When BaCrTeO₆ in C2, #5 is calculated with r²SCAN, with HSE06's ε∞, the low-frequency dielectric constant is 12.5. We ran r²SCAN on Zr2Ni3 in Fdd2 and found that its cell volume per atom is 15.0 Å3/atom. We ran r²SCAN+U on NaTlNiF₆ in P3̄1c, #163 and found that its calculated density is 5.36 g/cm3 and its decomposition energy ΔEd (compound minus competing phases) is 32 meV/atom. We ran r²SCAN on TbAl4 in Imma and found that its calculated density is 4.70 g/cm3, its decomposition energy ΔEd (compound minus competing phases) is 13 meV/atom and its electronic density of states at the Fermi level N(EF) is 0.25 per eV per atom. Experiment gives TbAl4 (phase not stated) a density of 4.661 g/cm³ (X-ray density). We ran r²SCAN on Zr8C4N in R-3m and found that its formation enthalpy is -0.99 eV per atom. We ran r²SCAN on a (130)-oriented surface of thorium digermanide in Cmcm, #63 and found that its electron work function is 3.89 eV. We ran r²SCAN+rVV10 on a (001)-oriented surface of cadmium diphosphate in P1̄, #2 and found that its γ_surf is 0.62 J m-2. We ran r²SCAN on Nb₂Mn₃Al in P6₃/mmc, #194 and found that its formation enthalpy is -0.19 eV per atom.